Calculated properties

AuPb (space group P63/mmc, no. 194) by RPBE -> oxygen adsorption energy calculated with the RPBE functional 1.16 eV, RPBE adsorption energy of OH 0.42 eV, RPBE adsorption energy of O relative to that of OH 0.74 eV
Gd3Co4Ge4 (space group I-43m), (110) surface by RPBE -> oxygen adsorption energy calculated with the RPBE functional -2.287 eV
ZrOs2 (space group P63/mmc, no. 194), (10-10) surface plane, slab: large by RPBE -> oxygen adsorption energy calculated with the RPBE functional -2.28 eV
Ni2Ge (dinickel germanide) (space group Pnma, no. 62), (100) surface plane by RPBE -> oxygen adsorption energy calculated with the RPBE functional 0.96 eV, RPBE adsorption energy of CO -1.52 eV, RPBE adsorption energy of O relative to that of CO 2.47 eV
HfMoGe (space group Pnma, no. 62), (101) surface plane, slab: large by RPBE -> oxygen adsorption energy calculated with the RPBE functional -2.46 eV
ZrTiW4 (space group F-43m), (110) surface by RPBE -> oxygen adsorption energy calculated with the RPBE functional -2.77 eV, carbon adsorption energy calculated with the RPBE functional -0.17 eV, DFT-RPBE ΔΔE_ads(C − O) 2.61 eV
Pd8Te (space group I4/mmm), (301) surface by RPBE -> oxygen adsorption energy calculated with the RPBE functional 1.415 eV, RPBE adsorption energy of OOH 4.07 eV, RPBE adsorption energy of O relative to that of OOH -2.66 eV
Pd2Sb3Se (space group P-3m1), (0001) surface, slab: large by RPBE -> oxygen adsorption energy calculated with the RPBE functional 1.13 eV